Simulation summary

| Compound | Space group | Theory | Formation energy [eV/atom] | measured |
|---|---|---|---|---|
| rubidium manganese chloride (RbMn$_{2}$Cl$_{6}$) | P4/mmm | r²SCAN+U+rVV10 | -1.6 | - |
| titanium vanadium tungsten carbide (Ti$_{2}$VWC$_{4}$) | I4/mmm | r2SCAN meta-GGA | -0.6 | - |
| lithium osmium fluoride (Li$_{2}$OsF$_{6}$) | P4$_{2}$/mnm | r2SCAN meta-GGA | -2.5 | - |
| cesium arsenide (CsAs) | P2$_{1}$/c | r²SCAN+rVV10 | -0.6 | - |
| brownmillerite-type Ca$_{2}$MnGaO$_{5}$ | Ima2 | r²SCAN+U | -2.7 | - |
| potassium chromium titanium oxide (KCrTi$_{2}$O$_{6}$) | P2/m | r²SCAN+U | -2.9 | - |
| CsTe4 | P21/c | r²SCAN+rVV10 | -0.5 | - |
| TlCuPdPtO$_{4}$ | C2/m | HSE06+D3 | -0.6 | - |
| Hf3Ir2Pt13Sn2 | P4mm | DFT (PBE) | -0.8 | - |
| manganese scandium oxide (MnScO$_{4}$) | I4$_{1}$/amd | r²SCAN+U | -2.4 | - |
| C$_{2}$H$_{2}$NI | Cm | r²SCAN+D4 | 0.0 | - |
| cubic Ag$_{3}$PO$_{4}$ | - | DFT (PBE) | -1.0 | formation enthalpy -990 kJ/mol (cubic, 298 K) |
| intermetallic HfMnAl | Amm2 | r2SCAN meta-GGA | -0.4 | - |
| Th(PO$_{2}$Cl$_{2}$)(PO$_{4}$) | P2$_{1}$/c | r²SCAN+rVV10 | -2.7 | - |
| Mn6SiBC2 | Pmma | r2SCAN meta-GGA | -0.2 | - |
| EuZnPF | P4/nmm | r2SCAN meta-GGA | -2.1 | - |
| intermetallic LaCd$_{2}$ | P6/mmm | r2SCAN meta-GGA | -0.4 | - |
| AuSbTe | P$\bar{3}$m1 | r²SCAN+rVV10 | -0.1 | - |
| protactinium osmium rhodium phosphide (Pa$_{3}$Os$_{2}$RhP$_{3}$) | P3m1 | DFT (PBEsol) | -1.0 | - |
| Li2SiAs2 | P212121 | r²SCAN+rVV10 | -0.5 | - |
| intermetallic Cs$_{3}$InSn$_{4}$ | Cmc2$_{1}$ | r2SCAN meta-GGA | -0.3 | - |
| GdSc2Ge2 | I4/mmm | r2SCAN meta-GGA | -0.8 | - |
| rubidium gold sulfide (RbAu$_{3}$S$_{2}$) | P6$_{3}$/mmc | r²SCAN+rVV10 | -0.4 | - |
| NaV$_{2}$O$_{5}$F | I2$_{1}$2$_{1}$2$_{1}$ | r2SCAN meta-GGA | -2.4 | - |